According to MACE-MPA-0 (machine-learned potential), Ni4AgPdSn8 (C2/m) has a V/N of 20 Å³/atom.